First-principles data

According to DD-r²SCANH with spin-orbit coupling, Zn$_{3}$Al$_{2}$S$_{6}$ (R3, no. 146) has a smallest vertical gap relative to the band gap E$_{g}$, both from DD-r2SCANH of 0.00 eV.
According to DD-r²SCANH with spin-orbit coupling, BeGeAs2 (I-42d) has a smallest vertical gap relative to the band gap E$_{g}$, both from DD-r2SCANH of 0.45 eV.